Ga3AlN4 (I-42m) by GFN1-xTB (tight binding) → cell volume per atom 12.8 Å^3/atom
Zr2CuSn (P4/mmm), lattice fixed to that of Ti2CuSn by HSE06 → calculated Eg 0.00 eV
LiVI3 (P63/mmc) by HSE06 (remark: not the ground state) → frequency of the lowest Γ-point optical mode (negative values denote imaginary frequencies) -181.1 1/cm
Al4N3P (Pm), +1.5% (001) biaxial strain by LDA → calculated Eg 0.67 eV